r2SCAN+rVV10 run on Ni7Ta6 (space group R-3m) finished: calculated band gap = 0.0 eV
HSE run on zinc-blende thallium phosphide finished: calculated band gap = 0.0 eV
r²SCAN run on AlB (space group R3m) finished: calculated band gap = 0.0 eV
HSE run on P2-sodium cobalt oxide (space group P6_3/mmc) finished: calculated band gap = 4.1 eV